Computed values

Task: estimate the DFT (LDA) result for Zn4As5P3 (P1) (remark: doubtful: it includes the strain energy of another functional's geometry).
Answer: formation energy referenced to the Pna21 phases of ZnP2 and ZnAs2 17.19 meV/atom